DFT results

At the r2SCAN meta-GGA level, LaSi5 (C2/m) shows an interband ε2 (0.5 eV) of 53, an interband ε2 (0.75 eV) of 32, an interband ε2 (1 eV) of 23, an interband ε2 (1.25 eV) of 21, an interband ε2 (1.5 eV) of 18 and an interband ε2 (2 eV) of 19.
At the r2SCAN meta-GGA level, Au$_{7}$Sn$_{3}$ (C2/m) shows an interband ε2 (0.5 eV) of 139, an interband ε2 (0.75 eV) of 87, an interband ε2 (1 eV) of 52, an interband ε2 (1.25 eV) of 40, an interband ε2 (1.5 eV) of 33 and an interband ε2 (2 eV) of 20.
According to r2SCAN meta-GGA, Au$_{4}$La$_{3}$Si$_{2}$ (C2/m) has an interband ε2 (0.5 eV) of 30, an interband ε2 (0.75 eV) of 35, an interband ε2 (1 eV) of 35, an interband ε2 (1.25 eV) of 31, an interband ε2 (1.5 eV) of 26 and an interband ε2 (2 eV) of 14.
At the r2SCAN meta-GGA level, Al$_{3}$Cu$_{2}$IrY$_{3}$ (P$\bar{6}$2m) shows an interband ε2 (3 eV) of 12 and an interband ε2 (5 eV) of 8.3.
At the r2SCAN meta-GGA level, As$_{6}$NiP$_{2}$Ru$_{3}$ (P2/m) shows an interband ε2 (3 eV) of 16 and an interband ε2 (5 eV) of 15.
According to r2SCAN meta-GGA, RuScSn (P4/nmm) has an interband ε2 (0.5 eV) of 27, an interband ε2 (0.75 eV) of 13, an interband ε2 (1 eV) of 15, an interband ε2 (1.25 eV) of 17, an interband ε2 (1.5 eV) of 16 and an interband ε2 (2 eV) of 14.
At the r2SCAN meta-GGA level, AsLa$_{2}$Pd$_{6}$ (C2/m) shows an interband ε2 (0.5 eV) of 60, an interband ε2 (0.75 eV) of 32, an interband ε2 (1 eV) of 25, an interband ε2 (1.25 eV) of 23, an interband ε2 (1.5 eV) of 21 and an interband ε2 (2 eV) of 16.
According to r2SCAN meta-GGA, Ir$_{4}$NaP$_{12}$ (Im$\bar{3}$) has an interband ε2 (3 eV) of 8.6 and an interband ε2 (5 eV) of 17.
According to r2SCAN meta-GGA, La8Ag2Al (C2/m) has an interband ε2 (3 eV) of 8.8 and an interband ε2 (5 eV) of 3.6.
According to r2SCAN meta-GGA, CuHf$_{2}$In (I4/mmm) has an interband ε2 (0.5 eV) of 67, an interband ε2 (0.75 eV) of 52, an interband ε2 (1 eV) of 43, an interband ε2 (1.25 eV) of 29, an interband ε2 (1.5 eV) of 20 and an interband ε2 (2 eV) of 19.
At the r2SCAN meta-GGA level, ordered PdSn$_{0.25}$Ge$_{0.75}$ (Pm) shows an interband ε2 (0.5 eV) of 51, an interband ε2 (0.75 eV) of 35, an interband ε2 (1 eV) of 29, an interband ε2 (1.25 eV) of 26, an interband ε2 (1.5 eV) of 24 and an interband ε2 (2 eV) of 24.
According to r2SCAN meta-GGA, YTaCo (P4/nmm) has an interband ε2 (3 eV) of 18 and an interband ε2 (5 eV) of 9.7.
According to r2SCAN meta-GGA, TiCu7Al5 (Imm2) has an interband ε2 (3 eV) of 17 and an interband ε2 (5 eV) of 7.9.
At the r2SCAN meta-GGA level, AuIn$_{7}$ (Fm$\bar{3}$m) shows an interband ε2 (0.5 eV) of 143, an interband ε2 (0.75 eV) of 76, an interband ε2 (1 eV) of 44, an interband ε2 (1.25 eV) of 33, an interband ε2 (1.5 eV) of 34 and an interband ε2 (2 eV) of 16.
According to r2SCAN meta-GGA, NiCuZn6 (I4/mmm) has an interband ε2 (0.5 eV) of 77, an interband ε2 (0.75 eV) of 60, an interband ε2 (1 eV) of 25, an interband ε2 (1.25 eV) of 11, an interband ε2 (1.5 eV) of 9.7 and an interband ε2 (2 eV) of 22.
According to r2SCAN meta-GGA, Fe$_{2}$Mn (Cmcm) has an interband ε2 (0.5 eV) of 39, an interband ε2 (0.75 eV) of 22, an interband ε2 (1 eV) of 15, an interband ε2 (1.25 eV) of 17, an interband ε2 (1.5 eV) of 17 and an interband ε2 (2 eV) of 17.